Calculated properties

r²SCAN with semicore states run on amorphous InGaZnO4 (cooled at 3 K/ps), O atom (bonded to 1 In and 2 Ga at 1.89 to 2.17 Å), defect-free, quenched sample 3 (remark: such values missed their lab check; a learned potential made the glass) finished: ¹⁷O C_Q = 5.15 MHz